Simulation summary

With DFT (r2SCAN), we obtain for RuRh4Ti5 in P4/mmm (remark: without LO-TO splitting) a highest phonon wavenumber at q = 0 (without LO–TO splitting) of 299 cm^-1.
With DFT (r2SCAN), we obtain for Al<sub>2</sub>ZnZr in P4/mmm (in the unit cell of ZrAuAl<sub>2</sub>) (remark: without LO-TO splitting) a highest phonon wavenumber at q = 0 (without LO–TO splitting) of 315 cm^-1.